PtCuZn2(001) (space group I4/mmm) by RPA, on RPBE's structures → adsorption energy of H in the RPA -0.11 eV